We ran r2SCAN molecular dynamics on the recoil ejection of HfCl from the surface of a-HfO$_{2}$ with OH at 6.7 per nm², then chlorine-substituted (Cl for OH, 6.7 per nm²) (collective outward surface-normal recoil of 15.38 eV on HfCl with its co-shared ligands, 3 Hf-O, 3 Hf-Cl and 1 Cl-Hf substrate bonds, Hf 3.66 Å below the highest atom, 1.19 nm² cell, 0 K, one trajectory) (remark: may be off, as the trajectory didn't conserve energy well; a learned potential made the glass) and found that its gain in potential energy (at 15.21 fs) is 2.18 eV, its gain in potential energy (at 31.55 fs) is 5.08 eV, its gain in potential energy (at 48.88 fs) is 7.12 eV, its gain in potential energy (at 71.79 fs) is 8.58 eV, its gain in potential energy (at 101.95 fs) is 9.20 eV and its gain in potential energy (at 137.74 fs) is 9.04 eV.
We ran r2SCAN molecular dynamics on one impact of a neutral 25 eV Xe atom on hydrogen-terminated silicon (100) in the 2×1 reconstruction (one H at each end of every dimer) (incident along the surface normal, on a trajectory passing 1.92 Å from the Si atom 1.2 Å below the top and 0.14 Å from the Si atom 2.5 Å below the top, substrate at 0 K, depth measured down from the topmost host atom, negative above it) (remark: one trajectory, not a mean) and found that its gain in potential energy (at 63.9 fs) is 8.19 eV, its gain in potential energy (at 68.3 fs) is 9.42 eV, its gain in potential energy (at 162.4 fs) is 17.66 eV, its gain in potential energy (at 279 fs) is 15.72 eV, its gain in potential energy (at 404.4 fs) is 15.21 eV and its gain in potential energy (at 571.6 fs) is 14.30 eV.